Calculated properties

Within DFT-HSE06, Pb6CdSTe6 (R3m) (+1.5% biaxial strain in the (0001) plane) is found to have a unit-cell parameter a of 4.577 Å, a lattice constant c of 75.93 Å, a density ρ of 7.788 g/cc, a mean nearest-neighbour distance of 3.173 Å, a shortest Pb–X distance (X in the first shell) of 3.051 Å and a largest Pb–ligand distance in the first coordination shell of 3.268 Å.
Au4SiP (R-3m) was studied in DFT-PBEsol, where its basal-plane ρλ equals 9.774 10⁻¹⁶ Ω m², its product of resistivity and electron mean free path along the c direction equals 11.28 10⁻¹⁶ Ω m², its νH equals 0.417, its longitudinal sound velocity vl (polycrystalline) equals 3.511 km s⁻¹, its S-wave velocity of the polycrystalline material equals 1.327 km s⁻¹ and its ΘD (elastic) equals 171.7 K.
Within DD-r2SCANH+SOC, Cs4H3F (I4/mmm) is found to have a calculated lowest direct bandgap of 4.939 eV.
Pb3Hg2S3Te2 (R3m) was studied in BEEF-vdW, where its calculated band gap equals 0.15 eV.